crystal; symmetry; functional; VRH shear modulus G [GPa]; Young's modulus (Voigt–Reuss–Hill average) [GPa]; ν (Hill average); longitudinal wave velocity of the polycrystalline aggregate [km/s]; polycrystalline transverse sound velocity [km/s]; Debye temperature ΘD from the average sound velocity [K]
monoclinic HfGeSi4N8; Pm; SevenNet-l3i5+D3(BJ) (machine-learned potential); 49.48; 136.2; 0.376; 7.223; 3.216; 474.7